Simulation summary

hexagonal GaO(OH) [P6_3mc]
functional: HSE06 hybrid DFT
theoretical electronic band gap: 5.41 eV
experiment: GaO(OH) (α, Pnma): optical gap 5.27 eV (direct allowed transition, sol-gel dip-coated film on quartz, UV-VIS absorption)

tetragonal AgAu2TaTe4 [P-42m]
functional: HSE06 with spin-orbit coupling
theoretical electronic band gap: 1.52 eV

orthorhombic ZrMo2O8
functional: HSE06 hybrid DFT
theoretical electronic band gap: 4.63 eV

Ba6Ti4O13(O2) [P4/nmm]
functional: r2SCAN+rVV10
theoretical electronic band gap: 2.16 eV

hexagonal BaZnOTe [P6_3mc]
functional: HSEsol
theoretical electronic band gap: 2.98 eV

monoclinic Ag8Cd3MnGe4Te8Se8 [C2]
functional: r2SCAN+rVV10
theoretical electronic band gap: 0.28 eV

K3TlSnS4 [P-43n]
functional: HSE06 hybrid DFT
theoretical electronic band gap: 3.22 eV

tetragonal Ag8NbP7N16 [P-4]
functional: r2SCANh
theoretical electronic band gap: 2.68 eV

orthorhombic BaGa2Se4 [Cccm]
functional: HSE06 hybrid DFT
theoretical electronic band gap: 2.85 eV

orthorhombic V2O5 [Pnnm]
functional: r2SCAN+U
theoretical electronic band gap: 1.41 eV
experiment: V2O5 (Pmmn): band gap 2.24 eV (single crystal)

tetragonal K2HgTiTe4 [I-42m]
functional: r2SCAN+rVV10
theoretical electronic band gap: 1.41 eV

orthorhombic CeTeCl [Pnma]
functional: HSE06 hybrid DFT
theoretical electronic band gap: 1.49 eV

monoclinic LiGaSe2 [P2/m]
functional: G0W0 with spin-orbit coupling
theoretical electronic band gap: 2.81 eV
experiment: LiGaSe2 (Pna21): band gap 3.34 eV (single crystal, 298 K)

Y2CoMnO6 [P21/c]
functional: HSE06 hybrid DFT
theoretical electronic band gap: 2.88 eV

CdGa2P4H4 [I-4]
functional: HSE06 hybrid DFT
theoretical electronic band gap: 2.96 eV

Hg2SiS4 [I-42m]
functional: HSE06+D3
theoretical electronic band gap: 2.08 eV

Ti3TaAl8 [Imm2]
functional: r2SCAN meta-GGA
theoretical electronic band gap: 0.00 eV

MnAu3Sn4 [P-3m1]
functional: r2SCAN meta-GGA
theoretical electronic band gap: 0.00 eV

triclinic Ca20Si8O33(CO3)3 [P1]
functional: HSE06 hybrid DFT
theoretical electronic band gap: 4.77 eV

cubic PbTiO3 [Pm-3m]
functional: HSE06 hybrid DFT
theoretical electronic band gap: 2.72 eV

scheelite-type LuVO4 [I41/a]
functional: DD-r2SCANH with spin-orbit coupling
theoretical electronic band gap: 4.81 eV
experiment: LuVO4 (I41/amd): band gap 3.8 eV (single crystal)

orthorhombic Mg3BeTe4 [Pmn2_1]
functional: DD-RSH-CAM with spin-orbit coupling
theoretical electronic band gap: 3.63 eV

hexagonal YNi4In [P6_3mc]
functional: r2SCAN meta-GGA
theoretical electronic band gap: 0.00 eV

monoclinic Gd8CuGa7O24 [P2_1/c]
functional: HSE06 hybrid DFT
theoretical electronic band gap: 2.69 eV

trigonal ordered Cd0.5Zn0.5O [P3m1]
functional: B3LYP
theoretical electronic band gap: 1.79 eV

rhombohedral AlGeTe [R-3m]
functional: HSE06 hybrid DFT
theoretical electronic band gap: 1.26 eV

tetragonal TaRh3Pt4 [P4/mmm], without spin polarization
functional: r2SCAN meta-GGA
theoretical electronic band gap: 0.00 eV

Sn2TeBr2 [R-3m]
functional: HSE06 hybrid DFT
theoretical electronic band gap: 1.59 eV

monoclinic Ga2Al4O9 [C2/m]
functional: DD-r2SCANH with spin-orbit coupling
theoretical electronic band gap: 7.37 eV

K2Si4O9 wadeite
functional: DD-r2SCANH
theoretical electronic band gap: 9.02 eV

ErCuOS [R-3m]
functional: DD-r2SCANH
remark: 4f levels left out
theoretical electronic band gap: 3.00 eV

cubic Ni6CuZnN2 [Pm-3m]
functional: DFT (PBEsol)
theoretical electronic band gap: 0.00 eV